When AlZn<sub>11</sub>Sc (C2/m, #12) is calculated with r2SCAN, the interband imaginary permittivity ε″ at 3 eV is 24 and the interband imaginary permittivity ε″ at 5 eV is 3.9.
When Ga<sub>3</sub>Ir<sub>4</sub>MgLa<sub>2</sub> (P-4m2, #115) is calculated with r2SCAN, the interband imaginary permittivity ε″ at 0.5 eV is 46, the interband imaginary permittivity ε″ at 0.75 eV is 31, the interband imaginary permittivity ε″ at 1 eV is 22, the interband imaginary permittivity ε″ at 1.25 eV is 27, the interband imaginary permittivity ε″ at 1.5 eV is 26 and the interband imaginary permittivity ε″ at 2 eV is 22.
We ran r2SCAN on La3Si4 (Cmcm) and found that its interband imaginary permittivity ε″ at 0.5 eV is 29, its interband imaginary permittivity ε″ at 0.75 eV is 29, its interband imaginary permittivity ε″ at 1 eV is 30, its interband imaginary permittivity ε″ at 1.25 eV is 30, its interband imaginary permittivity ε″ at 1.5 eV is 29 and its interband imaginary permittivity ε″ at 2 eV is 23.
We ran r2SCAN on Y<sub>8</sub>As<sub>3</sub>S<sub>4</sub> (C2/m, #12) and found that its interband imaginary permittivity ε″ at 3 eV is 5.1 and its interband imaginary permittivity ε″ at 5 eV is 5.7.